Calculated properties

[harmonic transition-state theory on RPBE//rev-vdW-DF2] reaction H2* → 2 H* on Ir(111) precovered with 2.5 Me-amd per nm², 1.61 nm² cell, Me-amd: N,N'-dimethylacetamidinate (remark: the saddle is mainly another motion than the bond's breaking): lg(k_fwd/s⁻¹) at 200 °C = 10.8, lg(k_fwd/s⁻¹) at 300 °C = 11.0, lg(k_fwd/s⁻¹) at 400 °C = 11.2, log10 of the backward rate constant in site⁻¹ s⁻¹ at 300 °C and unit coverages = 7.5, log10(sr) at 300 °C, with sr the reactive sticking coefficient without blocking by the layer = -2.8
[GGA-PBEsol] one Zr adatom at the triangular-microfaceted B step of the Rh(111) surface (remark: the same calculation in r2SCAN+rVV10 missed its lab check on metal adatoms): adatom adsorption energy at the lower step edge, referenced to the isolated atom (negative if bound) = -9.015 eV
[r2SCAN ΔSCF on r2SCAN+rVV10 geometries] Si0.5Ge0.5(100), with OH on each dimer's Si and H on its Ge, on alternate sides of the row, Zn atom (in C2H5Zn; bonded to C, and to O and Ge of the surface) of reacted ZnEt2 (split into C2H5Zn (on Ge and O) and C2H5 (on Si)), coverage 0.82 per nm² (remark: its lab check passed, but had no case like this; one random arrangement of the alloy; its calibration, in a metal, may not carry over; other products may be lower): Zn 2p3/2 core ionization energy (relative to the vacuum level of the surface with no adsorbate, calibrated using one experimental peak) = 1026.44 eV
[HSE] 4H-carborundum, F-Mg pair (F_C–Mg_Si), most favourable atomic arrangement for each defect charge (remark: not checked against measurements): relaxation volume (charge state +1, electron reservoir at the VBM) = 9.0 Å3, trace of the relaxation volume tensor for q = +1, EF at the CBM = 9.4 Å3, change in formation energy per unit tensile biaxial strain in the (001) plane for charge state +1 with the Fermi level at the valence band maximum = -263 meV/%, strain derivative of the defect formation energy for uniaxial stress along [100] (tensile strain positive), charge state +1, EF at the VBM, minimum over defect orientations = -133 meV/%, max. dE_f/dε over orientations (uniaxial stress ∥ [100], tensile ε > 0, q = +1, EF = E_VBM) = -87 meV/%
[r²SCAN] N diffusion along the Σ3 (111)[1-10] symmetric tilt grain boundary in fcc Cu (remark: this method missed its lab check): segregation energy, E_seg, with respect to the most stable bulk site in Cu (negative for attraction) = -0.09 eV
[HSE] Si on C's site near the interface of nitrided SiO2 on 4H-SiC(11-20), 2.1 Å into the 4H-SiC from interface 2, at a site bonded to 4 Si (remark: one site in one model; this method missed its lab check): E(+1/0) − EV, with EV of amorphous SiO2 = 2.88 eV, depth of the (+1/0) defect level below the conduction band edge of amorphous SiO2 = 4.60 eV
[HSE06 ΔSCF on r2SCAN geometries] m-zirconium oxide, Ga-Ti pair (Ga_Zr–Ti_Zr), charge -1, atom: Ga with 6 O at 1.93 to 2.47 Å, part of the defect (remark: such values missed their lab check, which had only other elements): Ga 2p core-level binding energy shift relative to substitutional Ga on the Zr site in charge state -1 = 0.02 eV
[r2SCAN + T-matrix and Boltzmann transport] ZnInGaO4 (space group R3m), Ca on Zn's site, ordered model, neutral, 1e20 defects/cm³ (remark: this method missed its lab check; the real, disordered material conducts heat much less well): κph(300 K) along c = 15.6 W/mK
[transition-state theory on HSE06-D3(BJ)//r2SCAN+rVV10] β-phase Si3N4(0001) at coverages of 6.0 NH2 nm⁻² and 6.0 NH nm⁻², reaction N-Zr(NEtMe)3* + NH3 + NH3 → N-Zr(NH2)(NEtMe)2* + HNEtMe + NH3 (co-reactant's ligand exchange; following N-H* + Zr(NEtMe)4 → N-Zr(NEtMe)3* + HNEtMe; the grafted Zr is bonded to one NH and one NH2 of the surface), 1.50 nm² supercell (remark: r2SCAN+rVV10 missed its lab check on barriers; a higher saddle may lie on the way): log10(kf/s⁻¹) at 100 °C starting from the adsorbed pre-reaction complex = -4.1, log10(kf/s⁻¹) at 200 °C starting from the adsorbed pre-reaction complex = -0.8, log10(kf/s⁻¹) at 300 °C starting from the adsorbed pre-reaction complex = 1.4, log10(kf/s⁻¹) at 400 °C starting from the adsorbed pre-reaction complex = 2.9
[ωB97X-D3(BJ)] post-reaction complex of the ligand exchange TaHI4 + AlH3 → TaH2I3 + AlH2I in the gas phase, multiplicity = 1: d(Ta–I) for the bond broken by the reaction = 4.70 Å, Mayer bond order of the reaction's scissile Ta–I bond = 0.03, d(Al–H) for the bond broken by the reaction = 1.97 Å, Mayer bond order of the reaction's scissile Al–H bond = 0.19, separation of the tantalum and hydrogen atoms between which the reaction forms a bond = 1.78 Å, Mayer bond order of the new Ta–H bond made by the reaction = 0.74
[HSE06 on r2SCAN geometries] amorphous multicomponent oxide with In, Ga and Zn cations in a mole ratio of 2:1:2, Zn atom (bonded to 4 O at 1.91 to 2.00 Å), defect-free, melt-quenched sample 7 (remark: such values missed their lab check; a learned potential made the glass): C_Q(⁶⁷Zn) = 10.6 MHz
[rev-vdW-DF2] hydroxylated (111) surface of bixbyite In2O3 with a bridging OH density of 3.4 nm⁻², band of the Hf-O stretch of O bonded to Hf and three In (mixed with the symmetric In-O stretch of O bonded to Hf and three In; one mode per cell) at the reacting site after the step O-H* + HfCl4 → O-HfCl3* + HCl, cell area 1.8 nm² (remark: such values missed their lab check in r2SCAN+rVV10; noisy force constants; the product may have lower forms): ω_harm = 665 cm-1
[harmonic transition-state theory on optB88-vdW//rev-vdW-DF2] dissociation of adsorbed CH3CH2OH into adsorbed CH3CHOH and H on F-precovered Ru(0001) (11.8 F atoms per nm²), surface cell area 1.02 nm² (remark: the same calculation in rev-vdW-DF2 missed its lab check on clean surfaces' barriers): lg(k_fwd/s⁻¹) at 200 °C = -6.8, lg(k_fwd/s⁻¹) at 300 °C = -3.5, lg(k_fwd/s⁻¹) at 400 °C = -1.1
[rev-vdW-DF2] Nb_Si in IrSi(011) (Si termination, depth 2.7 Å), crystal axes b, a, c in order of increasing length (remark: a whole plane shifted sideways, so it may depend on the slab's size): height of the niobium atom over the uppermost atoms of the pristine surface = -2.36 Å, Nb offset from the lattice site = 0.31 Å, nearest Nb–Ir separation = 2.45 Å, nearest Nb–Si separation = 2.93 Å, QTAIM charge of Nb = 1.51 e, largest host-lattice atomic displacement u_max = 0.52 Å
[ωB97M-V//r2SCAN+rVV10] clean rutile TiO2(110) surface, reaction Ti* + 2 Al(C2H5)3(g) → [2 Al in Ti's place, with 2 C2H5 adsorbed]* + Ti(C2H5)4(g) at a top Ti atom (originally bonded to 5 O), 1.15 nm² surface cell (remark: not checked against measurements; a state may be metastable; sensitive to the slab's thickness; the new atom lies far from the old one's site): calculated reaction energy of the conversion reaction = -2.66 eV
[RPBE//rev-vdW-DF2] F-transfer step from adsorbed PtF2 to the Pt(111) surface, PtF2* → PtF* + F*: barrier height from the adsorbed reactant to the transition state = 0.06 eV
[r²SCAN] amorphous multicomponent oxide with In, Ga and Zn cations in a mole ratio of 1:3:6, Zn atom (bonded to 4 O; 3.57 Å from the defect) at interstitial H (charge -1; as H on metal; nearest metals Zn at 1.6 Å, Zn at 1.9 Å, Zn at 2.7 Å, Ga at 2.9 Å and Zn at 3.3 Å) (remark: not checked against measurements; a learned potential made the glass; usually not the lowest form at this charge; includes a lasting rearrangement of the glass; without the cell's charged background, about 0.2 eV higher per unit of positive charge; with the core hole its sign may differ): initial-state zinc 1s core-electron binding energy minus its mean value in the film without defects = 0.04 eV, initial-state Zn 1s core-level binding energy shift relative to the same atom in the defect-free structure = -0.26 eV
[r²SCAN] defect complex of an oxygen vacancy and an added nitrogen atom near the a-HfO2/a-SiO2 heterointerface (model 2), 1.0 Å deep in a-HfO2, measured from interface 1 (remark: one site in one model; the same calculation in HSE06 missed its lab check): E(+2/0) − EV, with EV of amorphous HfO2 = 1.09 eV, E(0/-1) − EV, with EV of amorphous HfO2 = 1.25 eV
[ωB97M-V/SMD//B3LYP-D4] second transition state in the aqueous cleavage of the Si-H bond of Si(SiH3)F2-H (a cluster model of silicon) by water (helped by H3PO4), 3 further explicit waters, etchant at 1 mol/L, associative path; at this point: Si-H breaks and H transfer: Wiberg bond index of the Si–H bond to the leaving group = 0.40, IAO partial charge of the central Si = 1.50 e, intrinsic atomic orbital (IAO) charge of the departing hydrogen = -0.28 e
[r2SCAN on HSE06 geometries] wurtzite aluminium nitride (space group P63mc), Mo-on-Al substitution (Mo_Al), charge -1, spin 2, about C1 symmetry, nucleus: Al with 4 N at 1.82 to 1.91 Å, 3.21 Å from the atom with the most spin: ²⁷Al quadrupolar coupling constant = -4.88 MHz, net spin within the atom's Voronoi cell = 0.032 electrons
[ωB97M-V//ωB97X-D3(BJ)] gaseous YH(OiPr)2, name: hydridodiisopropoxoyttrium: proportion of Y 5s character in the extra electron's orbital in the optimised anion structure = 37 %, proportion of Y 4d character in the extra electron's orbital in the optimised anion structure = 20 %, proportion of H 1s character in the extra electron's orbital in the optimised anion structure = 4 %, proportion of the added electron's orbital lying outside the occupied shells of the free atoms at the optimized anion geometry = 36 %, √⟨r²⟩ of the excess-electron orbital at the anion's equilibrium structure = 2.7 Å
[transition-state theory with Eckart tunneling on ωB97M-V//ωB97X-D3(BJ)] gas-phase ligand exchange NiCp(NO) + Al(CH3)3 → Ni(CH3)(NO) + Al(CH3)2Cp (remark: not checked against measurements; in ωB97M-V at 300 °C it's limited by the products' separation, so only an upper bound; spin-contaminated; overstated, as the saddle lies below the reactants): log10 P_rxn (per collision, T = 100 °C, high-pressure limit) = -17.3, log10 P_rxn (per collision, T = 200 °C, high-pressure limit) = -13.3, log10 P_rxn (per collision, T = 300 °C, high-pressure limit) = -10.7, log10 P_rxn (per collision, T = 400 °C, high-pressure limit) = -8.9
[r²SCAN] niobium disilicide (space group P6222), interstitial H (H_i) diffusion, at the top of the highest barrier on the 3D diffusion pathway, 3 Si and 1 Nb neighboring H: lower H vibrational frequency ħω normal to the jump path in a rigid host lattice = 127 meV, vibrational quantum of H for the higher of two modes orthogonal to the reaction coordinate (rigid host) = 201 meV
[HSE06-D3(BJ)//r2SCAN+rVV10 with a ωB97M-V cluster correction] (101)-oriented α-cristobalite SiO2 with 4.9 single surface silanol groups per square nanometer, etch step (*O)3Si(CH3) + CF3(g) → (*O)3Si(CH2•) + CHF3(g) (CF3• taking H), 1.63 nm² surface cell (remark: r2SCAN+rVV10 missed its lab check on barriers; a barrierless path may exist; semilocal DFT tends to lower or remove radicals' barriers): forward barrier from the adsorbed state = 0.65 eV, TS energy relative to isolated reactants = 0.46 eV, E(TS) − E(adsorbed products) = 0.87 eV, overall barrier height (greatest energy of any state above any preceding one, desorption steps included) = 0.65 eV
[DLPNO-CCSD(T)/CBS//B3LYP-D4 plus ωB97M-V/SMD solvation] H3PO4-assisted hydrolysis of the Si–N bond in the silicon nitride cluster model Si(NH2)3-NH2 in aqueous solution, with 3 extra explicit water molecules and 1 M etchant, via an associative route (remark: this method missed its lab check; in ωB97M-V/SMD it lies below a neighboring minimum, so is no barrier from that side): Gibbs free energy of TS2 (2 H transfers) relative to the separated reactants at 25 °C = -11.6 kJ/mol
[HISS] alpha-aluminium oxide, Te-on-O substitution (Te_O), total magnetic moment 0 μB for q = +4 and 1 μB for q = +3 (remark: it has rearranged away from the named sites; one charge is never the lowest (negative U); an unsure charge correction; this method missed its lab check): (+4/+3) defect level above the top of the valence band = 4.08 eV, (+4/+3) defect level below the bottom of the conduction band = 5.37 eV
[transition-state theory on rev-vdW-DF2//r2SCAN+rVV10] clean Si(001)-2×1, strained by −3.0% in its plane, reaction Ga (second layer) + Si (top layer) → Ga (top layer) + Si (second layer) (direct exchange between the top two layers; the two bonded atoms swap places directly, with no adatom or vacancy to help), 2.22 nm² cell (remark: not checked against measurements; the reference surface relaxed to a lower form): log10[k(400 °C)/s⁻¹] = 8.0, log10[k(600 °C)/s⁻¹] = 9.3, log10[k(800 °C)/s⁻¹] = 10.0, log10[k(1000 °C)/s⁻¹] = 10.6
[binary-encounter-Bethe (BEB) theory on G0W0 levels//ωB97X-D3(BJ)] gaseous Al(iPr)Cl2, name: dichloro(isopropyl)aluminium (remark: not checked against measurements): energy of the electron-impact ionisation cross-section maximum = 68 eV
[binary-encounter-Bethe (BEB) theory on G0W0 levels//ωB97X-D3(BJ)] gaseous Bi(NH2)3, name: triamidobismuth (remark: not checked against measurements): 10 eV total electron ionisation (EI) cross-section = 0.306 Å², 12 eV total electron ionisation (EI) cross-section = 1.24 Å², 15 eV total electron ionisation (EI) cross-section = 3.04 Å², 20 eV total electron ionisation (EI) cross-section = 6.05 Å², 30 eV total electron ionisation (EI) cross-section = 10.1 Å², 50 eV total electron ionisation (EI) cross-section = 13.2 Å²
[RPBE on r2SCAN+rVV10 geometries] a shorted capacitor of wurtzite ZnO (0001) between Hf(0001) electrodes, 8 cation planes thick, hcp Hf strained to fit the film, single domain (remark: the same calculation in HSE06 missed its lab check; an interface reacted; sensitive to the k-mesh; a band edge is near the Fermi level in r2SCAN+rVV10, so carriers may spill into the film): electron SBH at the interface on the tail side of the polarization vector = -0.29 eV, electron Schottky barrier height with polarization pointing toward the interface = -0.09 eV, depth of the valence-band maximum below the electrode Fermi level (P away from the interface) = 1.20 eV, φBp at the interface where P points from the film into the electrode = 1.00 eV
[r2SCAN+rVV10] monoclinic (P21/c) HfO2 with Ba on 6.25% of the cation sites and Nb on 12.5% of the cation sites, stress-free, one quasi-random Hf26Nb4Ba2O64 cell: ECN(O) = 3.2, average length of bonds to O = 2.114 Å
[r²SCAN] three-coordinated Si defect (2 × Si, 1 × O neighbors) near the interface of Si(001) with HfSiO4, 0.6 Å into the Si from interface 2, the lower (001) face of Si against HfSiO4, total charge -1, reaction: Si-H + H in a bond of the channel → bare Si + H2 (remark: one path at one site in one model; the bonds that change differ from those named; the same calculation in HSE06 missed its lab check): energy of the initial state relative to the neutral dangling bond alone, H2 in the gas and an electron at the conduction edge of Si = -0.54 eV, energy of the transition state relative to the neutral dangling bond alone, H2 in the gas and an electron at the conduction edge of Si = 0.65 eV, energy of the final state relative to the neutral dangling bond alone, H2 in the gas and an electron at the conduction edge of Si = 0.24 eV